zircon (ZrSiO<sub>4</sub>), vanadium-on-zirconium substitution by HSE06 (remark: this method missed its lab check on levels) => FWHM at 300 K of the luminescence from electron capture by a centre of charge 0 0.77 eV
InAl3As4 [P-43m], P on Al's site, an ordered alloy by DD-RSH-CAM => emission bandwidth at 300 K for hole capture by a center of charge 0 0.24 eV
Al<sub>3</sub>InP<sub>4</sub> [P-43m, No. 215], bismuth-on-indium substitution (Bi<sub>In</sub>), ordered alloy by HSE06 => emission bandwidth at 300 K for hole capture by a center of charge 0 0.24 eV
AlGa<sub>3</sub>P<sub>4</sub> [P-43m, No. 215], oxygen-on-phosphorus substitution (O<sub>P</sub>), ordered alloy by DD-RSH-CAM (remark: a charge may not be stable; this method missed its lab check on levels) => emission bandwidth at 300 K for hole capture by a center of charge 0 0.38 eV
CdMg<sub>3</sub>Te<sub>4</sub> [P-43m, No. 215], gold-on-cadmium substitution (Au<sub>Cd</sub>), ordered alloy by HSE06 => FWHM at 300 K of the luminescence from electron capture by a centre of charge 0 0.28 eV
Zn<sub>4</sub>SeS<sub>3</sub> [P-43m, No. 215], ruthenium interstitial (Ru<sub>i</sub>), ordered alloy by HSE06 (remark: a lower state may be missing; this method missed its lab check on levels) => FWHM at 300 K of the luminescence from electron capture by a centre of charge +2 0.40 eV
Al2SbAs [P-4m2], Ti on Al's site, an ordered alloy by DD-RSH-CAM (remark: this method missed its lab check on levels) => emission bandwidth at 300 K for hole capture by a center of charge -1 0.21 eV